DFT results

DFT-PBEsol gives Zn3Sn2SeTe4 (space group Cm, #8) an average distance from the Zn site to its first coordination shell of 3.061 Å.

DFT-PBE predicts that ordered Zn1.5Mg1.5N2 (space group P2/m, #10) has an average distance from the Zn site to its first coordination shell of 2.499 Å.

DFT-PBE predicts that Zn6SnSeTe6 (space group Cm, #8) (remark: doubtful: the result may have an error that comes from the set-up or the analysis) has an average distance from the Zn site to its first coordination shell of 2.890 Å.

DFT-PBE gives ZnHfO3 (space group Cm) an average distance from the Zn site to its first coordination shell of 2.368 Å.